Computed values

P6/mmm NdGa2(0001) on Fm-3m CeO2(111) by r2SCAN+rVV10 (remark: this method failed a lab check: work of separation) → work of separation W_sep 2.10 J m⁻²
Al0.0625Ga0.9375As0.1875P0.8125/AlAs0.3125P0.6875 on GaP(001) by HSE06 + spin-orbit coupling → conduction band offset ΔEc (positive if lower in Al0.0625Ga0.9375As0.1875P0.8125) -0.544 eV, valence band offset ΔEv (positive if lower in AlAs0.3125P0.6875) 0.440 eV, calculated band gap of Al0.0625Ga0.9375As0.1875P0.8125 2.046 eV, calculated band gap of AlAs0.3125P0.6875 1.942 eV
TiSi2(001) (Fddd)/tetragonal BaMoO4(001) stack by r2SCAN+rVV10 with HSE06 band edges (remark: this method failed a lab check: a barrier's change between two metals on one substrate) → Schottky barrier to the conduction band 0.71 eV, Schottky barrier to the valence band 4.82 eV
Zr in place of Ni at the interface of NiSi0.5Ge0.5(010) on Si0.5Ge0.5(001), 1.62×10¹⁴ per cm² by HSE06 (remark: another sort of site lies lower; a lone dopant may differ; an idealized interface; the same calculation in r2SCAN failed its lab check) → energy of segregation to the interface from within NiSi0.5Ge0.5 -1.41 eV, change in the conduction-band Schottky barrier with dopant segregation (doped − undoped) -0.19 eV
PbTiO3/AgSbO3 interface, coherently strained to (001)-oriented AgSbO3 by a dielectric-dependent hybrid + spin-orbit coupling (remark: this method failed a lab check: barrier for electrons) → conduction band offset ΔEc (positive if lower in PbTiO3) -1.980 eV
GaN/AlxGa1−xN (x = 0.25) interface, coherently strained to (10−10)-oriented GaN by HSE06 + spin-orbit coupling (remark: this method failed a lab check: barrier for holes) → valence band offset ΔEv (positive if lower in Al0.25Ga0.75N) 0.155 eV
VPt2/InAlAs2(110) metal-semiconductor junction by r2SCAN with HSE06 band edges (remark: this method failed its lab check) → Schottky barrier to the conduction band 0.55 eV, Schottky barrier to the valence band 0.81 eV
InxGa1−xAs (x = 0.1875)/Ge1−xSnx (x = 0.03125) interface, coherently strained to (110)-oriented Ge by HSE06 + spin-orbit coupling → valence band offset ΔEv (positive if lower in Ge0.96875Sn0.03125) -0.534 eV, calculated band gap of In0.1875Ga0.8125As 1.057 eV, calculated band gap of Ge0.96875Sn0.03125 0.579 eV